Computed values

Within PBEsol+D3(BJ), a neutral Cd-on-Zn antisite in CdZnIn4O8 [R3m] (56-atom cell, from the pure elements) (remark: doubtful: it includes the strain energy of another functional's geometry) is found to have an E_f of 0.7 eV.

A neutral vacant oxygen site (VO) (site 4 of 5) in monoclinic NaBaScSi2O7 [P21/m] (24 atoms per supercell, pure elements as reference) was studied in r2SCAN+rVV10, where its E_f equals 6.3 eV.

Within PBEsol, a neutral vacant barium site (VBa) (9-fold site) in orthorhombic Ba6Au2Al [Fmmm] (27 atoms per supercell, pure elements as reference) is found to have an E_f of 1.1 eV.

A neutral vacant zinc site (VZn) (next to 2 Hf and 10 Zn) in tetragonal HfZn8 [I4/mmm] (hafnium-rich, 27 atoms/cell) was studied in SevenNet-l3i5 (machine-learned potential), where its E_f equals 0.7 eV.